Simulation summary

PtCu$_{4}$ in I4/mmm
functional: SevenNet-l3i5 (machine-learned potential)
remark: doubtful: it relaxed to a cell whose proportions differ from the given one's by over 8%
lowest optical phonon at the zone centre (negative if imaginary): 89.06 cm⁻¹

TaNb2O6 in P42/mnm
functional: DFT (PBEsol)
lowest optical phonon at the zone centre (negative if imaginary): -49.22 cm⁻¹

Fe2Ir in C2/m
functional: MACE-MPA-0 (machine-learned potential)
lowest optical phonon at the zone centre (negative if imaginary): 69.41 cm⁻¹

Zr$_{3}$PdAu$_{2}$Zn$_{3}$ in P$\bar{6}$2m
functional: MACE-MPA-0 (machine-learned potential)
lowest optical phonon at the zone centre (negative if imaginary): 70.96 cm⁻¹

VSe2H in R3m
functional: PET-OMAD-S+D3(BJ) (machine-learned potential)
lowest optical phonon at the zone centre (negative if imaginary): 150.3 cm⁻¹

CoAgAl2 in I-4m2
functional: DFT (PBEsol)
lowest optical phonon at the zone centre (negative if imaginary): 149.8 cm⁻¹

V$_{3}$Cr$_{2}$Ru in P4/mmm
functional: DFT (PBEsol)
lowest optical phonon at the zone centre (negative if imaginary): 98.16 cm⁻¹

Ti$_{2}$PdN in R$\bar{3}$m
functional: DFT (PBEsol)
lowest optical phonon at the zone centre (negative if imaginary): 100.5 cm⁻¹

Sr3Pt4Ge2 in C2/m
functional: PET-MAD-S 1.6 (machine-learned potential)
lowest optical phonon at the zone centre (negative if imaginary): 50.85 cm⁻¹

SrSnTeO$_{6}$ in P312
functional: MACE-MPA-0+D3(BJ) (machine-learned potential)
lowest optical phonon at the zone centre (negative if imaginary): 122.6 cm⁻¹

Ga$_{2}$AlAsTe$_{3}$ in Cm
functional: PET-OMat-S (machine-learned potential)
lowest optical phonon at the zone centre (negative if imaginary): 32.48 cm⁻¹

Ca$_{4}$RhAu$_{3}$ in R$\bar{3}$m
functional: MACE-MPA-0 (machine-learned potential)
lowest optical phonon at the zone centre (negative if imaginary): 43.12 cm⁻¹

InSbSSe$_{2}$ in P3m1
functional: rVV10
lowest optical phonon at the zone centre (negative if imaginary): 36.01 cm⁻¹

Ba2AuSi in R3m
functional: PET-MAD-S 1.6 (machine-learned potential)
lowest optical phonon at the zone centre (negative if imaginary): 62.29 cm⁻¹

Na$_{2}$Tl$_{3}$Br$_{5}$ in C2/m
functional: PET-OMat-S (machine-learned potential)
lowest optical phonon at the zone centre (negative if imaginary): 26.87 cm⁻¹

HfRhAs in Pnma
functional: DFT (PBEsol)
lowest optical phonon at the zone centre (negative if imaginary): 81.14 cm⁻¹

Ti$_{2}$NbZn$_{3}$ in P4/mmm
functional: DFT (PBEsol)
lowest optical phonon at the zone centre (negative if imaginary): 104.8 cm⁻¹

RbNaZnS$_{2}$ in C2/c
functional: DFT (PBEsol)
lowest optical phonon at the zone centre (negative if imaginary): 41.91 cm⁻¹

YHf$_{5}$N$_{6}$ in C2/m
functional: DFT (PBEsol)
lowest optical phonon at the zone centre (negative if imaginary): 106.5 cm⁻¹

RhPdAs in P4/nmm
functional: PET-OMat-S (machine-learned potential)
lowest optical phonon at the zone centre (negative if imaginary): 55.62 cm⁻¹

Ca$_{4}$Pt$_{2}$Pd in R$\bar{3}$m
functional: SevenNet-0 (machine-learned potential)
lowest optical phonon at the zone centre (negative if imaginary): 52.18 cm⁻¹

MgLaNO in Pca2$_{1}$
functional: SevenNet-l3i5 (machine-learned potential)
lowest optical phonon at the zone centre (negative if imaginary): 92.08 cm⁻¹

Ti$_{3}$Cu$_{2}$ in I4/mmm
functional: EAM (force field)
lowest optical phonon at the zone centre (negative if imaginary): 141.2 cm⁻¹

Fe$_{2}$PtAl$_{3}$ in P4/mmm
functional: MACE-MPA-0 (machine-learned potential)
lowest optical phonon at the zone centre (negative if imaginary): 100.2 cm⁻¹